Simulation summary

Tl6SiGeF14 [Cmmm], biaxial ε∥ = -1.2%, (100) plane by PBEsol => strain energy Es 1.348 meV atom⁻¹, direction-averaged in-plane stress σip (positive for tension) -0.828 GPa